Computed values

| formula | symmetry | case | theory | remark | result |
|---|---|---|---|---|---|
| zinc-blende ZnS | F-43m | Ge on S's site | DD-RSH-CAM | - | E_ZPL (electron capture, initial charge +1) 2.31 eV; reorganization energy for electron capture by the q = +1 defect 0.67 eV; average phonon energy ⟨ħω⟩ for electron trapping at a defect of charge +1 24 meV; lower bound on the Huang–Rhys factor S for electron capture in charge state +1 27.4; classical ΔE_b for nonradiative electron capture at charge +1 1.01 eV; luminescence peak if a centre of charge +1 captures an electron radiatively 1.64 eV |
| fluorite calcium fluoride | - | point defect Au_{i} | DD-RSH-CAM | a lower state may be missing; the guest may have taken a host atom's site; this method missed its lab check on levels | E_ZPL (electron capture, initial charge +2) 8.21 eV; reorganization energy for electron capture by the q = +2 defect 3.48 eV; luminescence peak if a centre of charge +2 captures an electron radiatively 4.73 eV; luminescence band width at 300 K for capture of an electron by the defect with charge +2 1.13 eV |
| ordered Mg0.5Zn0.5Se | #115 | point defect Ag_{Zn}, an ordered alloy | DFT-HSE06 | - | E_ZPL (electron capture, initial charge 0) 2.24 eV; reorganization energy for electron capture by the q = 0 defect 0.25 eV; average phonon energy ⟨ħω⟩ for electron trapping at a defect of charge 0 31 meV; lower bound on the Huang–Rhys factor S for electron capture in charge state 0 7.9; classical ΔE_b for nonradiative electron capture at charge 0 4.01 eV; luminescence peak if a centre of charge 0 captures an electron radiatively 1.99 eV |
| GaAl3P4 | P-43m | interstitial N, an ordered alloy | DD-RSH-CAM | a lower state may be missing; this method missed its lab check on levels | zero-phonon line energy E_ZPL for capture of a hole by the defect with charge -1 1.60 eV; reorganisation energy λ for hole capture by a centre of charge -1 0.58 eV; average phonon energy ⟨ħω⟩ for hole trapping at a defect of charge -1 55 meV; lower limit on the Huang–Rhys factor for hole capture by a center of charge -1 10.7; classical activation barrier to radiationless hole capture at a centre of charge -1 0.44 eV; peak photon energy emitted if hole capture by the -1 charge state is radiative 1.02 eV |
| rhombohedral BTO | - | point defect Ru_{Ti} | DFT-HSE06 | - | E_ZPL (electron capture, initial charge +1) 2.12 eV; reorganization energy for electron capture by the q = +1 defect 0.90 eV; average phonon energy ⟨ħω⟩ for electron trapping at a defect of charge +1 72 meV; lower bound on the Huang–Rhys factor S for electron capture in charge state +1 12.4; classical ΔE_b for nonradiative electron capture at charge +1 0.41 eV; luminescence peak if a centre of charge +1 captures an electron radiatively 1.22 eV |
| sphalerite-type cadmium telluride | - | point defect Rh_{Cd} | DFT-HSE06 | - | zero-phonon line energy E_ZPL for capture of a hole by the defect with charge -1 1.22 eV; reorganisation energy λ for hole capture by a centre of charge -1 0.25 eV; average phonon energy ⟨ħω⟩ for hole trapping at a defect of charge -1 13 meV; lower limit on the Huang–Rhys factor for hole capture by a center of charge -1 20.2; classical activation barrier to radiationless hole capture at a centre of charge -1 0.92 eV; peak photon energy emitted if hole capture by the -1 charge state is radiative 0.97 eV |
| ordered Hf0.5Zr0.5O2 | #65 | point defect Mn_{Zr} | DFT-HSE06 | this method missed its lab check on levels | zero-phonon line energy E_ZPL for capture of a hole by the defect with charge -2 2.70 eV; reorganisation energy λ for hole capture by a centre of charge -2 1.48 eV; average phonon energy ⟨ħω⟩ for hole trapping at a defect of charge -2 62 meV; lower limit on the Huang–Rhys factor for hole capture by a center of charge -2 23.8; classical activation barrier to radiationless hole capture at a centre of charge -2 0.25 eV; peak photon energy emitted if hole capture by the -2 charge state is radiative 1.22 eV |
| ZrSiO4 | I41/amd | Ta on Si's site | r²SCAN with HSE06 band edges | this method missed its lab check on levels | zero-phonon line energy E_ZPL for capture of a hole by the defect with charge 0 5.16 eV; reorganisation energy λ for hole capture by a centre of charge 0 1.22 eV; average phonon energy ⟨ħω⟩ for hole trapping at a defect of charge 0 72 meV; lower limit on the Huang–Rhys factor for hole capture by a center of charge 0 16.8; classical activation barrier to radiationless hole capture at a centre of charge 0 3.21 eV; PL FWHM (300 K, hole capture, initial charge 0) 0.74 eV |